DFT results

Experimentally, In2Se3 (orthorhombic) has a density of 5.67 g/cm³. Experimentally, In2Se3 (phase not stated) has a cohesive energy of 3.05 eV per atom (heats of formation). When orthorhombic In2Se3 (Fddd, #70) is calculated with r2SCAN+rVV10, the density is 5.99 g/cm³ and the cohesive energy is 3.33 eV/atom.
We ran DFT-r2SCAN on the trigonal AgGaS2 (11-20) surface (P3m1, #156) and found that its surface energy is 0.28 J/m².
We ran r2SCAN+rVV10 on the (001) surface of Cu2AuAsS4 (I-42m) and found that its surface energy is 0.49 J/m².
We ran DFT-r2SCAN on orthorhombic Lu2O6Ru (Pbca, #61) and found that its calculated least direct gap is 0.47 eV.